Simulation summary

free-standing α-PbO$_2$-type (Pbcn) SnO$_2$(001) slab with 4 cation layers, indexing cell: 4.7 × 5.7 × 5.2 Å, adsorbates: none; PBEsol on r2SCAN+rVV10 geometries (remark: not checked against measurements; it may have no barrier to the lower form; only metastable); specific surface energy (mean of both faces): 1.52 J/m²; relative energy E$_{rel}$ (bulk P42/mnm rutile = 0): 683.6 meV per cation; absolute value of the vacuum-level discontinuity across the film: 0.16 eV
a free-standing (010) film of 10 cation layers cut from θ (C2/m) Al2O3, indexed on a 11.8 × 2.9 × 5.6 Å cell, bare; PBEsol on r2SCAN+rVV10 geometries (remark: not checked against measurements); specific surface energy (mean of both faces): 1.93 J/m²; energy relative to the bulk α (corundum, R-3c) phase: 480.5 meV per cation; energy of the crystal that it was cut from relative to the bulk α (corundum, R-3c) phase: 94.7 meV per cation; absolute value of the vacuum-level discontinuity across the film: 0.00 eV
freestanding (001)-oriented Hf$_{0.5}$Zr$_{0.5}$O$_2$ thin film 4 cation layers thick, cut from the ferroelectric orthorhombic Pca2_1 phase, polar axis: c, ordering: alternate Hf/Zr planes, supercell: 1×2, O²⁻ transferred from negative to positive face: 1 per 53 Å²; r2SCAN on r2SCAN+rVV10 geometries (remark: not checked against measurements; it may have no barrier to the lower form; only metastable); specific surface energy (mean of both faces): 1.99 J/m²; ΔE$_{tot}$ w.r.t. the bulk P21/c phase: 874.7 meV per cation; vacuum level on the side the polarization points toward minus that on the opposite side: 0.73 eV
self-standing TiO$_2$(100) film of 6 cationic layers derived from the bulk brookite structure, reference cell for hkl: 9.2 × 5.4 × 5.1 Å, O → NH substitutions per face: 1 per 28 Å²; r2SCAN+rVV10 (remark: not checked against measurements); specific surface energy (mean of both faces, relative to the crystal and free NH3 and H2O at 0 K): 2.04 J/m²; E$_{sub}$ per O replaced by NH (referenced to the clean slab, NH$_3$ consumed, H$_2$O formed, negative if favored): 1.170 eV
freestanding (101)-oriented HfO$_2$ thin film 8 cation layers thick, cut from the ferroelectric orthorhombic Pca2_1 phase, polar axis c, in-plane lattice relaxed, with areas as cut, with 1 × (OH⁻ added on the positive face and H⁺ added on the negative face) per 36 Å² cell; r2SCAN on r2SCAN+rVV10 geometries (remark: not checked against measurements); specific surface energy (mean of both faces, relative to the crystal and free H2O at 0 K): 1.26 J/m²; relative energy ΔE taking the bulk m-phase (P21/c) and isolated H$_2$O at 0 K as zero: 420.5 meV per cation; ΔE$_{bulk}$ of the parent phase relative to the m-phase (P21/c): 61.7 meV per cation
CoSi (P2$_1$3), (100) face, outer planes as cut: Si/Co/Co/Si at depths of 0.0/0.1/1.3/1.4 Å; rev-vdW-DF2 (remark: not checked against measurements); specific surface energy: 2.77 J/m²
freestanding (011)-oriented ZrO$_2$ thin film 8 cation layers thick, cut from the ferroelectric orthorhombic Pca2_1 phase, polar axis along c, 1×2 supercell, 1 O²⁻ transferred from the negative to the positive surface per 76 Å²; LDA on r2SCAN+rVV10 geometries (remark: not checked against measurements); specific surface energy (mean of both faces): 1.69 J/m²; ΔE$_{tot}$ w.r.t. the bulk P21/c phase: 537.9 meV per cation; ΔE$_{bulk}$ of the parent phase relative to the m-phase (P21/c): 40.1 meV per cation; vacuum level on the side the polarization points toward minus that on the opposite side: -0.22 eV
MoSi$_2$, (110) face, C11b structure, unreconstructed; LDA on rescaled PBEsol geometries (remark: not checked against measurements); specific surface energy: 2.50 J/m²
free-standing α-PbO$_2$-type (Pbcn) GeO$_2$(100) slab with 4 cation layers, indexing cell: 4.3 × 5.3 × 4.8 Å, adsorbates: none; PBEsol on r2SCAN+rVV10 geometries (remark: not checked against measurements); specific surface energy (mean of both faces): 1.63 J/m²; relative energy E$_{rel}$ (bulk P42/mnm rutile = 0): 744.8 meV per cation; parent-crystal energy referenced to the bulk P42/mnm rutile phase: 98.0 meV per cation; absolute value of the vacuum-level discontinuity across the film: 0.00 eV
WSi$_2$ (I4/mmm), (001) face, outer planes as cut: W/Si/Si/W at depths of 0.0/1.3/2.6/3.9 Å, axes: 3.2 × 3.2 × 7.9 Å; r2SCAN+rVV10//rev-vdW-DF2 (remark: not checked against measurements); specific surface energy (at mid-range chemical potentials): 5.09 J/m²
free-standing β-Ga$_2$O$_3$ (-201) slab (C2/m phase) with 6 cation layers, indexing cell: 12.2 × 3.0 × 5.8 Å, adsorbates: none; r2SCAN+rVV10 (remark: not checked against measurements); specific surface energy (mean of both faces): 1.29 J/m²; energy relative to the bulk β (C2/m) phase: 301.1 meV per cation; absolute value of the vacuum-level discontinuity across the film: 0.00 eV
Ni$_2$Si (Pnma), (110) face, outer planes as cut: Ni/Ni/Ni/Ni at depths of 0.0/0.4/0.6/1.0 Å, axes: 5.0 × 3.7 × 7.0 Å; r2SCAN+rVV10//rev-vdW-DF2 (remark: not checked against measurements); specific surface energy (at mid-range chemical potentials): 2.98 J/m²